Simulation summary

crystal; case; theory; remark; result
InGaZnO4 (amorphous, bare surface); "O atom (in C2H5O; bonded to C, and to 2 Zn of the surface) of reacted Si(OEt)4 (split into C6H15O3Si (on O and Zn) and C2H5O (on Zn)), adsorbate coverage of 0.86 per nm²"; HSE06 ΔSCF on r²SCAN+rVV10 geometries; "not checked against measurements; one small patch, and a learned potential made the glass; other products may be lower"; O 1s core-level shift relative to O bonded to C and Si in gas-phase TEOS -0.58 eV
amorphous SiO2 surface at a coverage of 4.1 OH per nm²; "O atom (in C4H11O3Si; bonded to C and Si; accepting an H bond from O) of the adsorbed product of the step O-Si(OEt)3* + H2O → O-Si(OH)(OEt)2* + EtOH (earlier: Si(OEt)4 binds at O-H and loses OEt as EtOH), adsorbate coverage of 0.69 per nm²"; r²SCAN ΔSCF on r²SCAN+rVV10 geometries; "not checked against measurements; one small patch, and a learned potential made the glass; the surface is metastable, as it has a lower form; the product may have lower forms"; "O 1s core-level shift relative to O bonded to C and Si in gas-phase TEOS 0.53 eV; initial-state part of the O 1s shift (relative to O bonded to C and Si in gaseous Si(OEt)4) 1.12 eV; final-state (screening) part of the O 1s shift (relative to O bonded to C and Si in gaseous Si(OEt)4) -0.59 eV"